Calculated properties

compound; system; method; remark; result
an N vacancy with added H near the interface of Si3N4 on the polar faces of GaN; 6.0 Å into the GaN from interface 2, the N face, (000-1), of GaN against Si3N4; HSE06; "one site in one model; a metastable level; this method missed its lab check"; defect transition level (+1/0) above EV of GaN 1.97 eV
Ga vacancy-3H complex in the near-interface region of Al₂O₃ on GaN(0001); 0.8 Å from the Al₂O₃/Ga-face GaN(0001) interface (interface 1), on the GaN side; HSE06; "one site in one model; a metastable level; the defect moves or rebonds away from this site; includes a wider rearrangement of the stack; an unsure charge correction; this method missed its lab check"; defect transition level (+4/+3) above EV of GaN 1.06 eV
N substituting for O near the interface of Al₂SiO₅ on GaN(0001); interface 1: amorphous Al₂SiO₅ on the (0001) Ga-terminated face of GaN, site 0.8 Å into the Al₂SiO₅, bonded to 2 Al + 1 Ga; HSE06; "one site in one model; this method missed its lab check"; "defect transition level (0/-1) above EV of GaN 2.15 eV; distance below the GaN CBM of the Fermi level at which charge states 0 and -1 have equal formation energy 1.06 eV; defect level (0/-1) above EV of a-Al₂SiO₅ 2.94 eV; depth of the (0/-1) defect level below the conduction band edge of amorphous Al₂SiO₅ 2.77 eV"
Ga vacancy (V_Ga) near the heterojunction of pseudomorphic Al₀.₅Ga₀.₅N with GaN(0001); 6.2 Å into the GaN from interface 1 (Ga-face (0001) GaN against Al₀.₅Ga₀.₅N), site bonded to 4 N; TASK; "one site in one model; one charge is only metastable; the defect moves or rebonds away from this site; the same calculation in HSE06 missed its lab check"; defect transition level (+4/+3) above EV of GaN -0.39 eV
vacant N site near the interface of SiO₂ on both polar faces of GaN; 3.2 Å into the GaN from interface 2 (N-face (0001̄) GaN against SiO₂), site bonded to 4 Ga; TASK; "one site in one model; the same calculation in HSE06 missed its lab check"; defect transition level (+1/-1) above EV of GaN 2.53 eV
N vacancy complexed with H near the interface of coherently strained Al₀.₂₅Ga₀.₇₅N on GaN(0001); 1.0 Å into the Al0.25Ga0.75N from interface 1, the Ga face, (0001), of GaN against Al0.25Ga0.75N; r2SCAN; "one site in one model; a metastable level in HSE06; the same calculation in HSE06 missed its lab check"; defect transition level (+1/0) above EV of GaN 1.57 eV
V_Ga near the HfO₂/(0001)-oriented GaN interface; 6.1 Å into the GaN from interface 1 (Ga-face (0001) GaN against HfO₂), site bonded to 4 N; HSE06; "one site in one model; the defect moves or rebonds away from this site; this method missed its lab check"; "defect transition level (+3/0) above EV of GaN 1.09 eV; distance below the GaN CBM of the Fermi level at which charge states +3 and 0 have equal formation energy 2.12 eV; defect level (+3/0) above EV of a-HfO₂ 2.21 eV; depth of the (+3/0) defect level below the conduction band edge of amorphous HfO₂ 3.34 eV"